PET-OMat-S (machine-learned potential) gives tetragonal Hg2Cd3S4Se (I-4m2, No. 119) a polycrystalline shear modulus in the Voigt-Reuss-Hill approximation of 16.61 GPa, an isotropic Young's modulus in the Voigt–Reuss–Hill (VRH) scheme of 44.82 GPa, a C11 of 76.99 GPa, a C12 of 27.87 GPa, a C13 of 43.57 GPa and a C33 of 61.81 GPa.
MACE-MPA-0 (machine-learned potential) gives trigonal Ir4VSi5 (P3m1, No. 156) a polycrystalline shear modulus in the Voigt-Reuss-Hill approximation of 31.34 GPa, an isotropic Young's modulus in the Voigt–Reuss–Hill (VRH) scheme of 88.77 GPa, a C11 of 180.8 GPa, a C12 of 161.5 GPa, a C13 of 155.8 GPa and a C33 of 338.8 GPa.